DFT results

LDA run on Pb2SeTe in Pmm2 finished: average volume per atom = 30.0 Å^3/atom
PET-OMAD-S (machine-learned potential) run on K3TaO8 in I-42m, tetragonal finished: average volume per atom = 15.0 Å^3/atom
PET-OMAD-S+D3(BJ) (machine-learned potential) run on Ba3NP in P63/mmc, hexagonal finished: average volume per atom = 27.1 Å^3/atom
WC run on delafossite YCuO2 in R-3m, +0.8% biaxial strain in the (0001) plane finished: average volume per atom = 15.3 Å^3/atom